Simulation summary

At the PBEsol level, AlH3 [R-3c] (at 6 GPa) shows a stiffness matrix element C33 of 158.7 GPa, a stiffness matrix element C44 of 71.46 GPa, a Poisson's ratio ν$_{H}$ in the Hill approximation of 0.151, an isotropic aggregate V$_{P}$ of 9.108 km s⁻¹, a transverse acoustic velocity v$_{T}$ in polycrystalline form of 5.839 km s⁻¹ and a Θ$_{D}$ (elastic) of 993.5 K.